Compound; Symmetry; System; Theory; Remark; Result
corundum (aluminum(III) oxide); -; complex of a substitutional Mg impurity at the Al site and a substitutional Ge impurity at the Al site; r2SCAN; "some electrons of Ge_Al–Mg_Al(-3) may be the host's own; some electrons of Ge_Al–Mg_Al(-4) may be the host's own"; E(−3/−4) - E_VBM 7.38 eV
tetragonal Ba4Zr3O10 (barium zirconium oxide); I4/mmm; Zr self-interstitial; DD-RSH-CAM; further charges may be stable; "E(+4/0) - E_VBM 5.24 eV; E_CBM - E(+4/0) 0.67 eV; E(0/−1) - E_VBM 5.26 eV; E_CBM - E(0/−1) 0.64 eV"
HfO2; Pca21; Sc on Hf's site next to Ta on Hf's site; HSE06; -; "E_bind ((Sc(Hf)–Ta(Hf))^+1 formed from Sc(Hf)^0 + Ta(Hf)^+1, positive = bound) 0.10 eV; E_bind ((Sc(Hf)–Ta(Hf))^0 formed from Sc(Hf)^-1 + Ta(Hf)^+1, positive = bound) 0.25 eV; E_bind ((Sc(Hf)–Ta(Hf))^-1 formed from Sc(Hf)^-1 + Ta(Hf)^0, positive = bound) 0.08 eV; E_bind ((Sc(Hf)–Ta(Hf))^-2 formed from Sc(Hf)^-1 + Ta(Hf)^-1, positive = bound) -0.13 eV"
tetragonal barium dioxide; I4/mmm; substitutional F impurity at the O site; r²SCAN with HSE06 band edges; further charges may be stable; "ZPL energy for electron capture by the 0 charge state 2.39 eV; d_FC (electron capture, initial charge state 0) 1.25 eV; mean phonon energy ħω for electron capture at q = 0 85 meV; Huang–Rhys factor (lower bound) for electron capture in the 0 charge state 14.8; classical ΔE_b for nonradiative electron capture at charge 0 0.26 eV; PL peak position for radiative electron capture by the 0 charge state 1.14 eV"
orthorhombic CaPtO3 (calcium platinum oxide); Cmcm; (130)-oriented surface, CaO termination above 2 O, from the bulk band edges; r2SCAN; -; ionization potential 4.3 eV
Na2BeSiO4; P21/c; interstitial O; r²SCAN with HSE06 band edges; -; "E(+1/0) - E_VBM 1.06 eV; E_CBM - E(+1/0) 5.46 eV; E(0/−1) - E_VBM 3.69 eV; E_CBM - E(0/−1) 2.83 eV; E(−1/−2) - E_VBM 4.45 eV; E_CBM - E(−1/−2) 2.07 eV"
monoclinic La2PdInO6 (lanthanum palladium indium oxide); P2_1/c; neutral vacancy on the O sublattice, site 4e at 0.25 0.69 0.45, O-rich; r2SCAN; -; energy of formation 2.8 eV
orthorhombic BaClNO3; Pnma; substitutional F impurity at the O site, site 8d at 0.07 0.55 0.35, in equilibrium with the phases into which the crystal would decompose; r²SCAN with HSE06 band edges; further charges may be stable; "E_form at the VBM (q = +1) 1.59 eV; E_form at the VBM (q = 0) 2.07 eV; E_form at the VBM (q = -1) 5.13 eV"
rhombohedral ordered Cd0.8Zn0.2S (11-20); R3m; Cd4ZnS5 termination above Cd4ZnS5; r2SCAN; -; direction-averaged surface stress (tensile positive) 0.2 N/m
CsAlBr4; Pnma; (100) surface, ending in Br over Cs, from the bulk band edges; r²SCAN+rVV10; -; electron affinity χ 1.7 eV
Bi2O3; P21/c; S on O's site, site 4e at 0.07 0.13 0.82; DD-RSH-CAM; -; "E(+4/+3) - E_VBM 0.09 eV; E_CBM - E(+4/+3) 3.81 eV; E(+3/+2) - E_VBM 1.33 eV; E_CBM - E(+3/+2) 2.57 eV; E(+2/0) - E_VBM 1.44 eV; E_CBM - E(+2/0) 2.45 eV"
monoclinic BaF2O5TeW; P2_1/c; substitutional La impurity at the Ba site; r²SCAN with HSE06 band edges; further charges may be stable; "ZPL for capture of a valence-band hole (initial charge state 0) 3.26 eV; Franck–Condon relaxation energy on hole trapping by the 0 charge state 1.27 eV; mean energy of the phonons coupled to hole capture by a centre of charge 0 66 meV; classical NMP hole-capture barrier (initial charge state 0) 0.78 eV; vertical emission energy for radiative hole capture by the 0 state 1.99 eV; photoluminescence linewidth at 300 K for recombination of a valence-band hole with the defect in charge state 0 0.74 eV"
Y3Al5O12; -; neutral O vacancy, garnet, charge 0; RPA+ on HSE06's orbitals; this method missed its lab check; E_form vs. ½ O2(g) 7.03 eV
monoclinic I2OTa; C2/m; substitutional N impurity at the O site; r²SCAN+rVV10 with HSE06 band edges; -; photoluminescence linewidth at 300 K for recombination of a conduction-band electron with the defect in charge state 0 0.39 eV
monoclinic Na2Cu4S3 (sodium copper sulfide); C2/m; Na self-interstitial, in the growth that favours it most; r²SCAN with HSE06 band edges; further charges may be stable; E_form at the VBM (q = +1) 1.47 eV
monoclinic FMoO4Sm (10-2); P2_1/c; O termination above F and 2 O; r2SCAN; 4f levels left out; "occupied surface-state energy relative to the VBM 0.20 eV; direction-averaged surface stress (tensile positive) 1.2 N/m"